formula, case, functional, remark, quadrupole coupling eQVzz/h of ⁶⁹Ga [MHz]
gallium mononitride (GaN), "Fe–Sc complex (FeGa–ScGa), charge 0, spin 5/2, about C1 symmetry, nucleus: Ga with 4 N at 1.94 to 1.95 Å, 3.21 Å from the atom with the most spin", r2SCAN on HSE06 geometries, "the sign means little, as η is near 1", -1.86